When BaRh2Zn2 (100) (No. 139) (6.7 Å thick layer) is calculated with vdW-DF3-opt2 (remark: doubtful: it includes the strain energy of another functional's geometry), the E_surf is 1.17 J m⁻².